DFT results

HSE06 gives K4SnSb2F14 [P-1] a theoretical Eg (direct) of 5.73 eV, a theoretical band gap including spin-orbit coupling of 5.72 eV and a theoretical Eg^dir (with SOC) of 5.72 eV.
HSE06 predicts that PbNbF7 [P21/m] has a theoretical Eg (direct) of 5.99 eV, a theoretical band gap including spin-orbit coupling of 5.73 eV and a theoretical Eg^dir (with SOC) of 5.93 eV.
r²SCAN predicts that Tl3SrZn2F9 [P-3m1] has a theoretical Eg (direct) of 4.51 eV and a theoretical band gap including spin-orbit coupling of 4.24 eV.
HSE06 gives KCu2IBrCl [P21/m] a theoretical Eg (direct) of 3.41 eV, a theoretical band gap including spin-orbit coupling of 3.32 eV and a theoretical Eg^dir (with SOC) of 3.32 eV.
HSE06 predicts that C14H21NO4 [P-1] has a theoretical Eg (direct) of 3.63 eV and a theoretical band gap including spin-orbit coupling of 3.59 eV.
HSE06 predicts that Ca2MnAs2 [Ibam] has a theoretical Eg (direct) of 1.94 eV.
HSE06 gives CaPbVCl6 [P-31c] a theoretical Eg (direct) of 3.62 eV and a theoretical band gap including spin-orbit coupling of 2.86 eV.
HSE06 predicts that Ca2GaGeN [P21/m] has a theoretical Eg (direct) of 1.30 eV and a theoretical band gap including spin-orbit coupling of 0.41 eV.
HSE06 predicts that La6CrGe2Se14 [P1] has a theoretical Eg (direct) of 1.62 eV.
HSE06 gives Cs4IrO6 [R-3c] a theoretical Eg (direct) of 1.23 eV.
HSE06 gives LiYNpS4 [Imma] a theoretical Eg (direct) of 2.73 eV.
r²SCAN predicts that KCu2F5 [C2/c] has a theoretical Eg (direct) of 1.36 eV.
HSE06 predicts that Cs3PuS3 [P-1] has a theoretical Eg (direct) of 2.58 eV.
HSE06 gives Ba2CeUAs4 [P2/m] a theoretical Eg (direct) of 0.65 eV.
HSE06 gives lanthanum indium oxide [P63/mmc] a theoretical Eg (direct) of 3.94 eV and a theoretical band gap including spin-orbit coupling of 3.63 eV.
HSE06 predicts that C8H34Al2N6O16P4 [P-1] has a theoretical Eg (direct) of 7.20 eV and a theoretical band gap including spin-orbit coupling of 7.16 eV.
HSE06 gives C4H12AgCsN2O8S4 [C2/c] a theoretical Eg (direct) of 6.00 eV and a theoretical band gap including spin-orbit coupling of 5.89 eV.
HSE06 predicts that C11H7Co2N3O7 [P-1] has a theoretical Eg (direct) of 3.77 eV.
HSE06 predicts that Tl2WF6 [P21/c] has a theoretical Eg (direct) of 2.26 eV.
HSE06 predicts that TiV2S4 [C2/m] has a theoretical Eg (direct) of 0.88 eV.
HSE06 predicts that C3H3KN10O2 [P-1] has a theoretical Eg (direct) of 4.24 eV and a theoretical band gap including spin-orbit coupling of 4.11 eV.
HSE06 gives Na2NHSO3 [Pccn] a theoretical Eg (direct) of 5.57 eV and a theoretical band gap including spin-orbit coupling of 5.57 eV.
HSE06 gives InAlWO6 [P-31c] a theoretical Eg (direct) of 4.31 eV, a theoretical band gap including spin-orbit coupling of 4.04 eV and a theoretical Eg^dir (with SOC) of 4.29 eV.
HSE06 predicts that ordered Mg0.75Zn0.25Po [P-43m] has a theoretical Eg (direct) of 1.46 eV, a theoretical band gap including spin-orbit coupling of 0.63 eV and a theoretical Eg^dir (with SOC) of 0.63 eV.
HSE06 gives CsHg2UI6 [R-3] a theoretical Eg (direct) of 1.69 eV.
HSE06 gives Tl2HfO3 [P21/m] a theoretical Eg (direct) of 2.40 eV, a theoretical band gap including spin-orbit coupling of 1.90 eV and a theoretical Eg^dir (with SOC) of 2.25 eV.
HSE06 gives Ba2GaSnN [P21/m] a theoretical Eg (direct) of 0.64 eV, a theoretical band gap including spin-orbit coupling of 0.10 eV and a theoretical Eg^dir (with SOC) of 0.64 eV.
HSE06 gives FrIF4 [I4/mcm] a theoretical Eg (direct) of 4.67 eV, a theoretical band gap including spin-orbit coupling of 4.54 eV and a theoretical Eg^dir (with SOC) of 4.64 eV.
r2SCAN+rVV10 gives C9H10BrIO [P-1] a theoretical Eg (direct) of 2.82 eV and a theoretical band gap including spin-orbit coupling of 2.77 eV.
HSE06 predicts that Li2MgHfO4 [I-4m2] has a theoretical Eg (direct) of 5.46 eV, a theoretical band gap including spin-orbit coupling of 5.25 eV and a theoretical Eg^dir (with SOC) of 5.43 eV.
HSE06 predicts that Ba2HgSn [Fm-3m] has a theoretical Eg (direct) of 0.48 eV, a theoretical band gap including spin-orbit coupling of 0.10 eV and a theoretical Eg^dir (with SOC) of 0.12 eV.
r2SCAN+rVV10 gives barium aluminum sulfide [P4/nbm] a theoretical Eg (direct) of 4.25 eV. Experimentally, BaAl2S4 (cubic, Pa-3) has a band gap of 4.1 eV.